First-principles data

binary-encounter-Bethe (BEB) theory on G0W0 levels//ωB97X-D3(BJ) run on gaseous TiCl2(OMe)2, name: dichlorodimethoxotitanium (remark: not checked against measurements) finished: total electron-impact ionization cross section at 12 eV = 0.290 Å², total electron-impact ionization cross section at 15 eV = 2.60 Å², total electron-impact ionization cross section at 20 eV = 6.91 Å², total electron-impact ionization cross section at 30 eV = 13.2 Å², total electron-impact ionization cross section at 50 eV = 18.4 Å², total electron-impact ionization cross section at 70 eV = 19.7 Å²
binary-encounter-Bethe (BEB) theory on G0W0 levels//ωB97X-D3(BJ) run on gaseous Si(tBu)Cl3, name: (tert-butyl)trichlorosilane (remark: not checked against measurements) finished: total electron-impact ionization cross section at 12 eV = 0.179 Å², total electron-impact ionization cross section at 15 eV = 2.65 Å², total electron-impact ionization cross section at 20 eV = 8.49 Å², total electron-impact ionization cross section at 30 eV = 16.7 Å², total electron-impact ionization cross section at 50 eV = 23.2 Å², total electron-impact ionization cross section at 70 eV = 24.3 Å²
binary-encounter-Bethe (BEB) theory on G0W0 levels//ωB97X-D3(BJ) run on gaseous MoO2Cl(OEt), name: chloro(ethoxo)dioxomolybdenum (remark: not checked against measurements) finished: total electron-impact ionization cross section at 12 eV = 0.0666 Å², total electron-impact ionization cross section at 15 eV = 1.46 Å², total electron-impact ionization cross section at 20 eV = 5.19 Å², total electron-impact ionization cross section at 30 eV = 10.8 Å², total electron-impact ionization cross section at 50 eV = 15.9 Å², total electron-impact ionization cross section at 70 eV = 17.4 Å²
binary-encounter-Bethe (BEB) theory on G0W0 levels//ωB97X-D3(BJ) run on gaseous Si(CF3)2, name: bis(trifluoromethyl)silicon (remark: not checked against measurements) finished: total electron-impact ionization cross section at 12 eV = 0.150 Å², total electron-impact ionization cross section at 15 eV = 0.619 Å², total electron-impact ionization cross section at 20 eV = 2.24 Å², total electron-impact ionization cross section at 30 eV = 6.12 Å², total electron-impact ionization cross section at 50 eV = 10.3 Å², total electron-impact ionization cross section at 70 eV = 12.1 Å²